First-principles data

crystal	space group	case	functional	result
Ru3Al2B2	Cmmm	r2SCAN structure, axes c < a < b	DFT-r2SCAN	Fermi velocity averaged over the Fermi surface 4.81 ×10⁵ m/s
cyclo[CCCH2CH2CCCH2CH]* + O* → cyclo[CCCH2CHCCCHCH2]* + OH* on Rh(211)	-	-	harmonic transition-state theory on RPBE//rev-vdW-DF2	common logarithm of the rate constant of the forward reaction in s⁻¹ per site, at 200 °C and unit coverages -1.5; common logarithm of the rate constant of the forward reaction in s⁻¹ per site, at 300 °C and unit coverages 1.0; common logarithm of the rate constant of the forward reaction in s⁻¹ per site, at 400 °C and unit coverages 2.9; log10 k_b (s⁻¹ per site, unit coverages) at 300 °C 0.1